Computed values

Crystal; Symmetry; Functional; Result
S₃Ti; No. 11; r2SCAN+rVV10; "Ti RMS displacement per axis at 298 K 0.081 Å; S RMS displacement per axis at 298 K 0.098 Å"
Pt₃Si; No. 62; r2SCAN; "Pt RMS displacement per axis at 298 K 0.082 Å; Si RMS displacement per axis at 298 K 0.086 Å"
Ca₅Sr₃Te₈; No. 166; r2SCAN+rVV10; "Sr RMS displacement per axis at 298 K 0.106 Å; Ca RMS displacement per axis at 298 K 0.111 Å; Te RMS displacement per axis at 298 K 0.102 Å"
IrO₆SrTe; No. 163; r2SCAN; "Sr RMS displacement per axis at 298 K 0.087 Å; Ir RMS displacement per axis at 298 K 0.065 Å; Te RMS displacement per axis at 298 K 0.067 Å; O RMS displacement per axis at 298 K 0.091 Å"